hybrid DFT (HSE06) gives hydrogen interstitial near the heterointerface of an amorphous La2O3 film on amorphous SiO2 (in amorphous La2O3, 1.6 Å away from interface 2, relaxed coordination 1 × La + 1 × O in charge state +1 and 4 × La in charge state -1) (remark: one site in one model; a metastable level; the H stays a proton, with its electrons on the stack's own atoms; this method missed its lab check) a vertical charge transition level above the VBM of amorphous La2O3 (charge 0 → +1) of 3.12 eV, a reorganization energy in the final charge state, q = 0 → +1 of 1.05 eV and a ΔQ between the relaxed geometries of charge states +1 and 0 of 5.3 amu^½ Å.